Simulation summary

Task: estimate the r²SCAN on HSE06 geometries result for a Be substitutional on Si complexed with a vanadium substitutional on Si in 4H-silicon carbide (4H polytype, charge -2, spin 1/2, on the hexagonal site of Si and the quasi-cubic site of Si, about Cs symmetry, nucleus: C with 3 Si at 1.85 to 1.88 Å and 1 V at 1.98 Å, 1.98 Å from the atom with the most spin, mean of 2 alike) (remark: in a test radical the isotropic part was over 25% off the all-electron value).
Answer: isotropic ¹³C hyperfine coupling constant -12.8 MHz and b(¹³C) (where A∥ = a + 2b) 1.05 MHz

Task: estimate the r²SCAN on HSE06 geometries result for a substitutional Al impurity complexed with a substitutional Mg impurity in diamond (carbon) (charge 0, spin 1/2, about Cs symmetry, nucleus: C with 4 C at 1.53 to 1.55 Å, 2.43 Å from the atom with the most spin, mean of 4 alike) (remark: in a test radical the isotropic part was over 25% off the all-electron value).
Answer: isotropic ¹³C hyperfine coupling constant 11.3 MHz and b(¹³C) (where A∥ = a + 2b) 3.11 MHz